BiLiBr4, freestanding sheet, -0.5% biaxial strain in its plane by PBEsol (remark: doubtful) -> reciprocal of the direction-averaged inverse hole effective mass 1.085 m₀
CdZnBr4, sheet by PBE (remark: doubtful) -> reciprocal of the direction-averaged inverse hole effective mass 0.973 m₀
rhombohedral Sn3HfS8 [R-3m] by r2SCAN -> reciprocal of the direction-averaged inverse hole effective mass 0.881 m₀
orthorhombic SnGeSe2 [Pmc2_1], +1.5% biaxial strain in the (001) plane by rev-vdW-DF2 -> reciprocal of the direction-averaged inverse hole effective mass 0.428 m₀, strain energy 2.675 meV atom⁻¹, average in-plane normal stress (+ tensile, − compressive) 1.149 GPa
rhombohedral Ga5P4As [R3m] by r2SCAN -> reciprocal of the direction-averaged inverse hole effective mass 0.229 m₀
trigonal ZrSiC2 [P3m1] by PBE -> reciprocal of the direction-averaged inverse hole effective mass 0.635 m₀, GH 29.45 GPa, polycrystalline Young's modulus (Hill) 83.20 GPa, elastic stiffness coefficient c11 269.2 GPa, elastic stiffness coefficient c12 90.97 GPa
trigonal Al3P2As [P3m1] by LDA -> reciprocal of the direction-averaged inverse hole effective mass 0.307 m₀, GH 44.88 GPa, polycrystalline Young's modulus (Hill) 114.4 GPa, elastic stiffness coefficient c11 153.3 GPa, elastic stiffness coefficient c12 54.92 GPa
rhombohedral GeSi6C7 [R3m], on the lattice of SnSi6C7 by GFN1-xTB (tight binding) -> reciprocal of the direction-averaged inverse hole effective mass 0.952 m₀
rhombohedral RuLaSr2O6 [R-3] by PBEsol (remark: doubtful: the gap is so narrow that the bands may be inverted) -> reciprocal of the direction-averaged inverse hole effective mass 3.523 m₀
monoclinic Sn2GeSi7 [Cm], -2% biaxial strain in the (010) plane by PBE -> reciprocal of the direction-averaged inverse hole effective mass 0.189 m₀, strain energy 9.778 meV atom⁻¹, average in-plane normal stress (+ tensile, − compressive) -3.369 GPa
rhombohedral Pt2CsSe3 [R-3m] by PBEsol -> reciprocal of the direction-averaged inverse hole effective mass 1.053 m₀
monoclinic TaSbO5 [Pm] by PBEsol -> reciprocal of the direction-averaged inverse hole effective mass 2.032 m₀
orthorhombic SnAl2O5 [Cmcm], +1.6% biaxial strain in the (001) plane by PBEsol (remark: doubtful) -> reciprocal of the direction-averaged inverse hole effective mass 1.277 m₀
Ta2NbVO10 [Pm], -1% biaxial strain in the (100) plane by r2SCAN (remark: doubtful) -> reciprocal of the direction-averaged inverse hole effective mass 2.415 m₀
rhombohedral Ga3AlO6 [R3] by PBEsol -> reciprocal of the direction-averaged inverse hole effective mass 1.457 m₀
Ge4SSeTe2, freestanding sheet by LDA -> reciprocal of the direction-averaged inverse hole effective mass 0.099 m₀
Pb2HfZrO6 [P4/mmm] by PBE (remark: doubtful) -> reciprocal of the direction-averaged inverse hole effective mass 1.728 m₀
rhombohedral HfSiC2 [R3m], on the lattice of TiSiC2 by PBE -> reciprocal of the direction-averaged inverse hole effective mass 1.053 m₀
tetragonal PbHfBa2O6 [P4/mmm] by PBE (remark: doubtful) -> reciprocal of the direction-averaged inverse hole effective mass 1.237 m₀
GaAl7P8 [Pm], +1% uniaxial strain along [010] by LDA -> reciprocal of the direction-averaged inverse hole effective mass 0.406 m₀
Tl4SnS4 [P-43m] by LDA -> reciprocal of the direction-averaged inverse hole effective mass 0.356 m₀, GH 6.73 GPa, polycrystalline Young's modulus (Hill) 19.10 GPa, elastic stiffness coefficient c11 53.81 GPa, elastic stiffness coefficient c12 32.61 GPa
rhombohedral Sc4InN5 [R-3m] by r2SCAN -> reciprocal of the direction-averaged inverse hole effective mass 0.404 m₀
triclinic CHfSiO6 [P1], +3% biaxial strain in the (100) plane, other dimensions held by PBE -> reciprocal of the direction-averaged inverse hole effective mass 2.529 m₀
CuF2, sheet, +1.2% biaxial strain in its plane by r2SCAN -> reciprocal of the direction-averaged inverse hole effective mass 3.199 m₀, highest spin magnetic moment among all atomic sites 0.755 Bohr magnetons, strain energy 0.791 meV atom⁻¹, average in-plane stress (tensile positive) 0.641 N/m
Bi2ZnTe4, freestanding sheet by PBEsol -> reciprocal of the direction-averaged inverse hole effective mass 0.398 m₀
CdSn2ZnO4 [P4mm] by r2SCAN+D3(BJ) -> reciprocal of the direction-averaged inverse hole effective mass 0.586 m₀
Al2TeSe [R3m] by LDA -> reciprocal of the direction-averaged inverse hole effective mass 0.317 m₀, GH 17.77 GPa, polycrystalline Young's modulus (Hill) 44.21 GPa, elastic stiffness coefficient c11 87.67 GPa, elastic stiffness coefficient c12 22.45 GPa
orthorhombic Hf2ScCsO6 [Amm2] by r2SCAN -> reciprocal of the direction-averaged inverse hole effective mass 1.838 m₀
monoclinic Sn3HfO8 [P2/m] by PBE -> reciprocal of the direction-averaged inverse hole effective mass 1.640 m₀
orthorhombic lead zirconate titanate 50/50 [Pmm2], -1% biaxial strain in the (001) plane by SCAN (remark: doubtful) -> reciprocal of the direction-averaged inverse hole effective mass 0.530 m₀
monoclinic YGaIn2N4 [Pm] by LDA -> reciprocal of the direction-averaged inverse hole effective mass 1.986 m₀
trigonal Al2AsSb [P3m1] by r2SCAN+D3(BJ) -> reciprocal of the direction-averaged inverse hole effective mass 0.287 m₀